CsCuO [Cmcm], temperature: 300, bands: hse06, carriers: holes, doping: 19 / perturbation theory (r²SCAN+U) / electronic permittivity, as AMSET was given it: 3.5
Al2NP [I-42d] / DFT (r2SCAN) / density: 2.80 g/cm³ / energy above competing phases: 193 meV/atom / cohesive energy: 4.83 eV/atom
CeZr7O16 [I-4m2] / DFT (r2SCAN) / formation energy: -3.70 eV/atom
Nb2O6Ti [P321] / DFT (r2SCAN) / volume: 11.2 Å³/atom
wurtzite GaN [P63mc] / PBEsol, with HSE06's band energies / weighted hole mobility, the mobility times the density-of-states mass to the power 3/2: 180 cm²/(V s) / hole mobility in the basal plane, where the crystal is tetragonal, trigonal or hexagonal: 67 cm²/(V s)
Cs4SSe3Te2 [Pm], (100) face / r²SCAN+rVV10 / surface energy: 0.31 J/m2
Al3AsBiGa2Sb3 [P1] / DFT (r2SCAN) / bulk modulus: 56 GPa
WMoO4 [Cmmm], temperature: 100 / r²SCAN+U (remark: without scattering by spins) / lattice thermal conductivity in its best direction at 100 K by the Boltzmann equation in r2SCAN+U: 343.27 W/(m K) / mean lattice thermal conductivity with one isotope of each element at 100 K by the Boltzmann equation in r2SCAN+U: 237.49 W/(m K) / lattice thermal conductivity along a at 100 K by the Boltzmann equation in r2SCAN+U: 119.27 W/(m K) / lattice thermal conductivity along b at 100 K by the Boltzmann equation in r2SCAN+U: 138.69 W/(m K) / lattice thermal conductivity along c at 100 K by the Boltzmann equation in r2SCAN+U: 343.27 W/(m K)
MgNiO4Pd [P2/m] / r²SCAN+U / net magnetic moment: 0.00 μB/atom
B2Be2O5 [Cmc21] / hybrid DFT (HSE06) / computed least direct gap: 9.74 eV
Cs2InGaTe4 [I-42m] / r²SCAN+rVV10 / lattice thermal conductivity in its best direction at 300 K by the Boltzmann equation in r2SCAN: 2.07 W/(m K)
Ag2H2Pt [Cmcm] / r²SCAN+D4 / energy above competing phases: 43 meV/atom / states at Fermi level: 0.15 per eV per atom
Bi2Sb [Imma], (010) face / r²SCAN+rVV10 / work function: 3.99 eV
K6O [P63/m], (10-11) face / DFT (r2SCAN) / surface energy: 0.13 J/m2
NiO3Si [R-3], temperature: 300, grain: 20 / Boltzmann equation in r²SCAN+U (remark: without scattering by spins) / mean lattice thermal conductivity at 300 K by the Boltzmann equation in r2SCAN+U: 23.34 W/(m K) / lattice thermal conductivity in its worst direction at 300 K by the Boltzmann equation in r2SCAN+U: 21.43 W/(m K) / ratio of the best direction's lattice thermal conductivity to the worst's at 300 K by the Boltzmann equation in r2SCAN+U: 1.13 / mean lattice thermal conductivity in r2SCAN+U at 300 K in grains of 20 nm: 7.5 W/(m K)
MgIr2O6 [P321] / DFT (r2SCAN) / formation energy: -1.26 eV/atom
CHf2S MAX phase / r²SCAN, from the Fermi surface / mean plasma frequency: 3.44 eV
Cu2LiO3 [C2/m] / DFT (r2SCAN) / volume: 9.3 Å³/atom
Al2CaO4 [R3] / DFT (r2SCAN) (remark: without LO-TO splitting) / highest zone-center phonon frequency: 968 cm-1
BTaW2 [Cmcm], (061) face / DFT (PBEsol) / surface energy: 3.77 J/m2
MgSe4Zn3 [P-43m] / DFT (r2SCAN) / bulk modulus: 61 GPa
Cu4NiZn4 [I4/mmm] / DFT (r2SCAN) / net magnetic moment: 0.00 μB/atom
GeO4Ti [P2/c] / DFT (r2SCAN) / formation energy: -2.54 eV/atom
Bi2Ta3Te5 [I-43m], (211) face / r²SCAN+rVV10 (remark: may be polar) / surface energy: 1.04 J/m2
AgBaP [P63/mmc] / r²SCAN+rVV10 / bulk modulus: 59 GPa
Au3Ga3Zn [R3m] / DFT (PBEsol) / computed band gap: 0.00 eV
Zn2NOF5 [P31m] / HSE06+D3 / volume: 13.6 Å³/atom
cubic antiperovskite BiNSr3, start: r²SCAN, carriers: holes / G0W0 from r²SCAN, with spin-orbit coupling where it matters, averaged at 300 K / mean hole mass by G0W0: 0.20 mₑ
SrCa4Se3 [I4mm] / DFT (PBEsol) / volume: 31.1 Å³/atom
Ca4LiNaO2Sb2 [P2/m] / G0W0 with spin-orbit coupling / computed band gap: 2.19 eV
Mg2Al7O [R-3m] / DFT (r2SCAN) / volume: 15.3 Å³/atom
Sn3As2Te [P-3m1] / PBEsol with the coupling to phonons / Sommerfeld coefficient γ: 11.98 mJ/(mol K²)